{"compound": "2H-WS2", "system": "Fe interstitial", "method": "HSE06", "E_ZPL (hole capture, initial charge 0) [eV]": 1.42, "reorganisation energy λ for hole capture by a centre of charge 0 [eV]": 0.18, "mean energy of the phonons coupled to hole capture by a centre of charge 0 [meV]": 35, "lower limit of the Huang-Rhys parameter for hole capture at q = 0": 5.0, "classical barrier for nonradiative hole capture in charge state 0 [eV]": 2.20, "emission maximum assuming radiative hole capture by a center of charge 0 [eV]": 1.25}
{"compound": "TaV4W", "space_group": "No. 216", "system": "(111)-oriented surface, top layer W, then V and, on the other side, top layer 3 V, then Ta", "method": "r²SCAN", "average surface energy [J/m^2]": 3.36, "average isotropic surface stress (positive = tensile) [N/m]": 2.8}